First-principles data

| Formula | Space group | Theory | Result |
|---|---|---|---|
| Zn3B7O13Cl | R3c | r2SCAN | distance to the next valence band 0.00 eV |
| Al3CuLa3 | C2/m, #12 | r2SCAN | mean Bader basin volume (La) 25.6 Å³; mean Bader basin volume (Cu) 22.8 Å³; mean Bader basin volume (Al) 24.6 Å³ |
| IrCo2Hf5 | I4/mcm, #140 | r2SCAN | states at the Fermi level 0.75 per eV per atom |
| ZrBr2 | P-1, #2 | r2SCAN+rVV10 | electron mass (at 7° from b) 2.5 m_e; electron mass (at 11° from the normal to the ab plane) 6.9 m_e; electron mass (at 16° from a) 20 m_e |
| Au4BaSi2 | Cmmm, #65 | r2SCAN | volume 20.4 Å³/atom |
| La2CaB10O19 | C2, #5 | r2SCAN shifted to the HSE06 gap | refractive index at long wavelengths 1.65; electronic permittivity 2.72; refractive index at 589 nm 1.66; birefringence at long wavelengths 0.046; birefringence at 589 nm 0.048; Abbe number 86 |
| Mg4LaCa3 | P4/mmm, #123 | r2SCAN | magnetisation 0.020 T; spin polarisation at Fermi level 7 % |
| Ru2NiCeB2 | Cmmm, #65 | r2SCAN | states at the Fermi level 0.57 per eV per atom |
| Cd4Ag3F12 | Im-3, #204 | r2SCAN | mean spins with what they induce (Ag) 0.33 μB |
| Pd4MgSrSb2 | R-3m, #166 | r2SCAN | interband ε2 (0.5 eV) 21; interband ε2 (0.75 eV) 19; interband ε2 (1 eV) 18; interband ε2 (1.25 eV) 19; interband ε2 (1.5 eV) 17; interband ε2 (2 eV) 16 |
| Ta3Nb13 | Amm2 | r2SCAN | plasma frequency 7.87 eV; rms Fermi velocity 5.59 ×10⁵ m/s; resistivity times mean free path 4.75 ×10⁻¹⁶ Ω m²; lowest plasma frequency 7.86 eV; highest plasma frequency 7.88 eV; resistivity times mean free path along best axis 4.74 ×10⁻¹⁶ Ω m² |
| Ca2CN2Cl2 | C2/m, #12 | r2SCAN | electron mass (at 7° from [10−1]) 1.3 m_e; electron mass (at 10° from [101]) 1.4 m_e; electron mass (along b) 2.1 m_e |